Calculated properties

Within rVV10, Hg3In2GaTe3I3 (space group P31m) is found to have an energy of formation of -0.39 eV per atom.
Ag substituting for Al in rhombohedral BiAlO3 (space group R3c) (1 in 8) was studied in evGW0@r2SCAN, where its theoretical gap between filled and empty levels equals 2.371 eV.
Within r2SCAN0, Cd substituting for Hg in Ag2HgGeSe2Te2 (space group C2) (1 in 4) is found to have a theoretical widest gap near the Fermi level of 1.385 eV and a theoretical gap between filled and empty levels of 1.385 eV.
Cu substituting for Ni (site 2 of 4) in PdNi7 (space group P4/mmm) (14.3% Cu) was studied in PBEsol+DMFT, where its largest lasting moment of a d shell in the paramagnet equals 0.416 μB and its largest instantaneous moment of a d shell equals 1.047 μB.